DFT results

* cubic In₄Cu₄BiSb₃ [P4̄3m]: MACE-MPA-0 (machine-learned potential) frequency of the lowest Γ-point optical mode (negative values denote imaginary frequencies) 41.91 cm^-1
* BaCdPt2Ga [I-4m2]: HSEsol frequency of the lowest Γ-point optical mode (negative values denote imaginary frequencies) 61.04 cm^-1
* In3Al2N4As [R3m], -1% biaxial strain in the (10-10) plane: PBEsol frequency of the lowest Γ-point optical mode (negative values denote imaginary frequencies) 41.08 cm^-1
* LaLuScMg3 [I4/mmm]: r²SCAN frequency of the lowest Γ-point optical mode (negative values denote imaginary frequencies) 54.53 cm^-1
* orthorhombic Fe₂Pt [Cmmm]: MACE-MPA-0 (machine-learned potential) frequency of the lowest Γ-point optical mode (negative values denote imaginary frequencies) 92.96 cm^-1
* EuGe2-type barium disilicide: r²SCAN frequency of the lowest Γ-point optical mode (negative values denote imaginary frequencies) 138.6 cm^-1
* L12 VPd₃, under uniaxial strain of +2.25% in the [111] direction: r²SCAN (remark: not the ground state) frequency of the lowest Γ-point optical mode (negative values denote imaginary frequencies) 121.2 cm^-1
* orthorhombic Ba₂Zn₄AlGaSn₂ [Amm2]: PBEsol frequency of the lowest Γ-point optical mode (negative values denote imaginary frequencies) 36.98 cm^-1
* C49-titanium disilicide, under uniaxial strain of +1.5% in the [001] direction: HSE06 frequency of the lowest Γ-point optical mode (negative values denote imaginary frequencies) 202.4 cm^-1
* CdZn5S4Se2 [P3m1], +1.12% shear strain between [11-20] and [1-100]: Stillinger-Weber (force field) frequency of the lowest Γ-point optical mode (negative values denote imaginary frequencies) 40.24 cm^-1
* tetragonal Ta₂W₂Mo [I4mm]: PBEsol frequency of the lowest Γ-point optical mode (negative values denote imaginary frequencies) 96.17 cm^-1
* AlAsSiS [P3m1]: MACE-MPA-0+D3(BJ) (machine-learned potential) frequency of the lowest Γ-point optical mode (negative values denote imaginary frequencies) 76.51 cm^-1
* rhombohedral Sr₂BN₂Br [R3̄m]: r²SCAN frequency of the lowest Γ-point optical mode (negative values denote imaginary frequencies) 53.23 cm^-1, κ_L along the c axis at 300 K 3.108 W/mK
* rhombohedral RbKNb₂O₆ [R3m]: PBEsol frequency of the lowest Γ-point optical mode (negative values denote imaginary frequencies) 149.1 cm^-1, mean electronic dielectric constant ε_∞ 5.441, long-wavelength index of refraction (isotropic average) 2.333, n_e − n_o -0.108
* AgTaCl6 [R-3], at 0.5 GPa: PET-OMAD-S (machine-learned potential) frequency of the lowest Γ-point optical mode (negative values denote imaginary frequencies) 49.47 cm^-1
* hexagonal TiRu₂ [P6̄m2]: PBEsol frequency of the lowest Γ-point optical mode (negative values denote imaginary frequencies) -84.19 cm^-1
* rhombohedral MgLu₂TiO₆ [R3̄]: PET-OMAD-S (machine-learned potential) frequency of the lowest Γ-point optical mode (negative values denote imaginary frequencies) 110.8 cm^-1, average κ_L at 300 K 2.057 W/mK, phonon thermal conductivity perpendicular to the c-axis at 300 K 2.049 W/mK, κ_L along the c axis at 300 K 2.072 W/mK, average lattice thermal conductivity of the isotopically pure crystal at 300 K 2.062 W/mK
* trigonal platinum ditelluride (PtTe₂) [P3̄m1]: SevenNet-0 (machine-learned potential) frequency of the lowest Γ-point optical mode (negative values denote imaginary frequencies) 75.27 cm^-1
* cubic NbNiCuAl [F4̄3m], same cell size and shape as ZrNiCuAl: MACE-MPA-0 (machine-learned potential) frequency of the lowest Γ-point optical mode (negative values denote imaginary frequencies) 103.6 cm^-1
* Hg3ZnSeTe3 [Pmm2], +2.4% biaxial strain in the (001) plane, other dimensions held: PBEsol frequency of the lowest Γ-point optical mode (negative values denote imaginary frequencies) 23.67 cm^-1
* hcp Ni [P63/mmc]: optB86b-vdW frequency of the lowest Γ-point optical mode (negative values denote imaginary frequencies) 134.4 cm^-1
* tetragonal LiZn₂GaSe₄ [I4̄2m]: r²SCAN frequency of the lowest Γ-point optical mode (negative values denote imaginary frequencies) 75.29 cm^-1
* monoclinic Sr₂Mg₂Au₂Si₃Ge [C2]: PET-MAD-S 1.6 (machine-learned potential) frequency of the lowest Γ-point optical mode (negative values denote imaginary frequencies) 59.23 cm^-1
* cubic NiAg₇ [Fm3̄m]: SevenNet-l3i5 (machine-learned potential) frequency of the lowest Γ-point optical mode (negative values denote imaginary frequencies) 72.44 cm^-1